Computed values

PET-OMat-S+D3(BJ) (machine-learned potential) predicts that HfZrPd2Ge2 in Pmn21, no. 31 has a bulk modulus of 162 GPa. PET-OMat-S (machine-learned potential) predicts that In4HgSe3 in Pmn21 has a bulk modulus of 25 GPa. PET-MAD-S 1.6 (machine-learned potential) predicts that Ti5Rh4Pd in P4/mmm, no. 123 has a bulk modulus of 159 GPa. PBEsol gives AgIn2AsTe2 in I-4m2, no. 119 (remark: doubtful: it relaxed to a cell whose proportions differ from the given one's by over 8%) a bulk modulus of 48 GPa. PET-OMat-S (machine-learned potential) gives nickel pyrovanadate (Ni2V2O7) in C2/m, no. 12 a bulk modulus of 120 GPa. MACE-MPA-0 (machine-learned potential) predicts that MgCoB in P4/nmm, no. 129 has a bulk modulus of 87 GPa. HSE06 predicts that Fr3KBrCl3 in Amm2, no. 38 has a bulk modulus of 13 GPa. PBEsol gives YAu4Zn3 in R-3m, no. 166 a bulk modulus of 114 GPa. PBEsol predicts that Ni2SnSb in Pbcm, no. 57 has a bulk modulus of 132 GPa. MACE-MPA-0 (machine-learned potential) predicts that NaMn3O6 in C2/m, no. 12 has a bulk modulus of 75 GPa. PBEsol gives Ca3Co4Ga2 in C2/m, no. 12 a bulk modulus of 76 GPa. r²SCAN gives Y2LuSc3Pd6 in Immm, no. 71 a bulk modulus of 109 GPa.